Compound & Case & Theory & Remark & Result \\
\hline
chlorine substituting for oxygen in amorphous indium zinc oxide with In:Zn = 2:1 & mean over sites & HISS + transition-state theory with r²SCAN prefactors & a learned potential made the glass; not checked against measurements; only 4 of 8 sites gave a value; a lower hop is often missed; one hop doesn't show how mobile it is & log10 of the lowest-barrier hop's rate per second (charge +1, Cl moves to another place, at 100 °C) -9.5; log10 of the lowest-barrier hop's rate per second (charge +1, Cl moves to another place, at 250 °C) -2.9; log10 of the lowest-barrier hop's rate per second (charge +1, Cl moves to another place, at 400 °C) 0.7 \\
single H$_2$ molecule in an interstitial position in amorphous InGaZnO$_4$ cooled from the melt at 3 K/ps & mean over sites beside voids & HISS + transition-state theory with r²SCAN prefactors & a learned potential made the glass; not checked against measurements & log10 of the lowest-barrier hop's rate per second (charge 0, H2 moves to another place, at 100 °C) 0.1 \\
O vacancy occupied by two H in amorphous In-Ga oxide with In:Ga = 1:1 & mean over sites & r²SCAN + transition-state theory & a learned potential made the glass; not checked against measurements & log10 of the lowest-barrier hop's rate per second (charge 0, from two H on metals to one H on metal and a hydroxyl, at 250 °C) 1.5 \\
an interstitial H2 molecule in amorphous Ga-Zn oxide (Ga:Zn = 2:1) & mean over sites beside voids & HSE06 + transition-state theory with r²SCAN prefactors & a learned potential made the glass; not checked against measurements & log10 of the lowest-barrier hop's rate per second (charge 0, from H2 to one H on metal and a hydroxyl, at 100 °C) 2.4 \\
an O vacancy in amorphous In-Ga-Zn oxide (In:Ga:Zn = 5:1:3) & mean over sites & DD-PBE0 + transition-state theory with r²SCAN prefactors & a learned potential made the glass; not checked against measurements; leaves out hops that are too fast for the theory, which lowers the mean & log10 of the lowest-barrier hop's rate per second (charge +2, the vacancy moves, at 100 °C) 3.2 \\
interstitial hydrogen in amorphous aluminum tin zinc oxide (Al:Sn:Zn = 1:2:4) & mean over sites & DD-PBE0 + transition-state theory with r²SCAN prefactors & a learned potential made the glass; not checked against measurements & log10 of the lowest-barrier hop's rate per second (charge +1, the proton moves to another O, at 100 °C) 5.4; log10 of the lowest-barrier hop's rate per second (charge +1, the proton moves to another O, at 250 °C) 7.5; log10 of the lowest-barrier hop's rate per second (charge +1, the proton moves to another O, at 400 °C) 8.7 \\
H at an interstitial site in amorphous In-Sn oxide (In:Sn = 5:1 at. ratio) & mean over sites & HSE06 + transition-state theory with r²SCAN prefactors & a learned potential made the glass; not checked against measurements & log10 of the lowest-barrier hop's rate per second (charge +1, the proton moves to another O, at 100 °C) 5.5; log10 of the lowest-barrier hop's rate per second (charge +1, the proton moves to another O, at 250 °C) 7.6; log10 of the lowest-barrier hop's rate per second (charge +1, the proton moves to another O, at 400 °C) 8.7 \\
substitutional H on an O site in amorphous indium tin oxide (In/Sn = 9/1) & mean over sites & r²SCAN + transition-state theory & a learned potential made the glass; not checked against measurements; in r2SCAN it would probably ionise first at most sites & log10 of the lowest-barrier hop's rate per second (charge +1, from H on metal to a hydroxyl, at 100 °C) -2.9; log10 of the lowest-barrier hop's rate per second (charge +1, from H on metal to a hydroxyl, at 250 °C) 1.6; log10 of the lowest-barrier hop's rate per second (charge +1, from H on metal to a hydroxyl, at 400 °C) 4.2 \\
an O vacancy holding one H in amorphous Ga-Sn-Zn oxide (Ga:Sn:Zn = 1:2:4) & mean over sites & DD-PBE0 + transition-state theory with r²SCAN prefactors & a learned potential made the glass; not checked against measurements & log10 of the lowest-barrier hop's rate per second (charge +1, H moves among the metals, at 100 °C) -7.7; log10 of the lowest-barrier hop's rate per second (charge +1, H moves among the metals, at 250 °C) -1.7; log10 of the lowest-barrier hop's rate per second (charge +1, H moves among the metals, at 400 °C) 1.6 \\
O at an interstitial site in amorphous In-Ga oxide (In:Ga = 2:1 at. ratio) & mean over sites & r²SCAN + transition-state theory & a learned potential made the glass; not checked against measurements; it may sooner change its charge at most sites; a lower hop is often missed & log10 of the lowest-barrier hop's rate per second (charge 0, the O-O bond passes to another pair of O, at 100 °C) 0.1; log10 of the lowest-barrier hop's rate per second (charge 0, the O-O bond passes to another pair of O, at 250 °C) 3.8; log10 of the lowest-barrier hop's rate per second (charge 0, the O-O bond passes to another pair of O, at 400 °C) 5.9 \\
interstitial O$_2$ in amorphous Ga-Zn-O (Ga:Zn = 5:1) & mean over sites beside voids & HISS + transition-state theory with r²SCAN prefactors & a learned potential made the glass; not checked against measurements; it may sooner change its charge at most sites; a lower hop is often missed; one hop doesn't show how mobile it is & log10 of the lowest-barrier hop's rate per second (charge 0, O2 moves to another place, at 100 °C) -14.2; log10 of the lowest-barrier hop's rate per second (charge 0, O2 moves to another place, at 250 °C) -6.6; log10 of the lowest-barrier hop's rate per second (charge 0, O2 moves to another place, at 400 °C) -2.3 \\